Computed values

| Compound | Space group | Case | Functional | Remark | Result |
|---|---|---|---|---|---|
| cubic BaHf2O6Sr | Fm-3m, #225 | - | DFT (PBE) | doubtful | m_h* (harmonic average over directions) 1.261 m_0 |
| Ti4N4SO | Cm | - | AM05 | doubtful | m_h* (harmonic average over directions) 3.210 m_0 |
| SrCaScVO6 | I-4 | - | LDA+U | doubtful | m_h* (harmonic average over directions) 2.090 m_0 |
| trigonal AsBrZr | P3m1, #156 | 2D sheet, 2-layer-thick film | DFT-LDA | doubtful | m_h* (harmonic average over directions) 0.824 m_0 |
| InAlO3 | R-3c | - | DFT (PBE) | - | m_h* (harmonic average over directions) 1.722 m_0 |
| monoclinic Hf3N6OS2Zr3 | Cm, #8 | - | DFT (PBEsol) | - | m_h* (harmonic average over directions) 0.578 m_0; HfZrN2O–HfZrN2S mixing energy (Cm endmembers as reference) 51.22 meV per atom |
| monoclinic AlBr2N2Nb | Pm, #6 | - | RPBE | doubtful | m_h* (harmonic average over directions) 0.525 m_0 |
| monoclinic Sb4Se3Te3 | C2/m, #12 | 2D sheet, 2-layer-thick film | SCAN | - | m_h* (harmonic average over directions) 0.202 m_0 |
| monoclinic PtS2Se2Sn | C2/m, #12 | 2D sheet, 1L nanosheet | PBE+D3(BJ) | - | m_h* (harmonic average over directions) 0.383 m_0 |
| monoclinic PtS3SeSn | Pm, #6 | 2D sheet, 1L nanosheet | GLLB-SC | - | m_h* (harmonic average over directions) 0.567 m_0 |
| Sc4SbAs3Se8Te4 | R3m | - | DFT-LDA | - | m_h* (harmonic average over directions) 0.151 m_0; ScSbSe2Te–ScAsSe2Te mixing energy (R3m endmembers as reference) 2.904 meV per atom |
| triclinic Al3Ga4InSb8 | P1, #1 | - | DFT (r2SCAN) | - | m_h* (harmonic average over directions) 0.134 m_0 |
| rhombohedral GeSb2Se4 | R3m, #160 | - | r²SCAN+rVV10 | - | m_h* (harmonic average over directions) 0.152 m_0 |
| Ge2CO2 | I-4m2 | sheet, 1 layer | PBEsol+D3(BJ) | doubtful | m_h* (harmonic average over directions) 0.627 m_0 |
| HfZrS2Se2 | Cm | - | r²SCAN+D3(BJ) | - | m_h* (harmonic average over directions) 0.336 m_0 |
| monoclinic O3ScY | Cm, #8 | - | DFT (r2SCAN) | doubtful | m_h* (harmonic average over directions) 1.383 m_0 |
| monoclinic AsS12Sb7 | Pm, #6 | - | DFT-LDA | doubtful | m_h* (harmonic average over directions) 0.719 m_0 |
| monoclinic Mg2MoO8W | C2, #5 | - | DFT (r2SCAN) | doubtful | m_h* (harmonic average over directions) 1.473 m_0 |
| 1T-HfS2 | P-3m1, #164 | 2D sheet, 2-layer-thick film | GLLB-SC | - | m_h* (harmonic average over directions) 0.311 m_0 |
| orthorhombic SSb4Se5 | Pmn2_1, #31 | - | DFT-LDA | - | m_h* (harmonic average over directions) 0.867 m_0 |
| GaAlN2 | P-4m2 | - | DFT-LDA | - | m_h* (harmonic average over directions) 0.560 m_0 |
| rhombohedral AlO3Sc | R3c, #161 | - | DFT (PBEsol) | - | m_h* (harmonic average over directions) 1.096 m_0 |
| rhombohedral Al3As8Ga4In | R3m, #160 | - | DFT (PBEsol) | - | m_h* (harmonic average over directions) 0.112 m_0; InGaAs2–AlGaAs2 mixing energy (R3m endmembers as reference) 2.970 meV per atom |
| orthorhombic Ba2BiSbZn | Ima2, #46 | - | DFT (PBE) | doubtful: the gap is so narrow that the bands may be inverted | m_h* (harmonic average over directions) 0.210 m_0 |
| Al4GaInSe4Te2 | - | 2D sheet | DFT (PBEsol) | - | m_h* (harmonic average over directions) 0.241 m_0; mixing energy relative to isostructural In5GaTe2Se4 and Al5GaTe2Se4 sheets 0.227 meV per atom |
| orthorhombic Ge4MgO10Zn | Amm2, #38 | - | DFT (r2SCAN) | doubtful | m_h* (harmonic average over directions) 1.694 m_0 |
| monoclinic Cl4MgZn | P2/m, #10 | 2D sheet, 2-layer-thick film | GLLB-SC | - | m_h* (harmonic average over directions) 1.195 m_0 |
| orthorhombic Al8AsSb7 | Fmm2, #42 | - | DFT (PBEsol) | - | m_h* (harmonic average over directions) 0.179 m_0 |
| monoclinic SSe3Zr2 | Cm, #8 | - | revTPSS | - | m_h* (harmonic average over directions) 0.363 m_0 |
| monoclinic Br2CdCl2Zn | Cm, #8 | 2D sheet, 2-layer-thick film | PBE+D3(BJ) | - | m_h* (harmonic average over directions) 0.864 m_0 |
| monoclinic BaBi2Cl8 | C2/m, #12 | - | DFT (PBEsol) | - | m_h* (harmonic average over directions) 1.200 m_0 |
| Cs2SiCl5F | I4mm | - | r²SCAN+rVV10 | doubtful | m_h* (harmonic average over directions) 2.075 m_0 |